DFT results

Crystal  Space group  Case  Method  Remark  Highest transition-state energy, with the substitutional dopant as the zero of energy [eV]
Ti  P63/mmc, no. 194  interstitial Rh diffusion  PBEsol on r²SCAN geometries  the same calculation in r2SCAN missed its lab check  1.78
Hf  P63/mmc, no. 194  interstitial Si diffusion  PBEsol on r²SCAN geometries  the same calculation in r2SCAN missed its lab check  2.52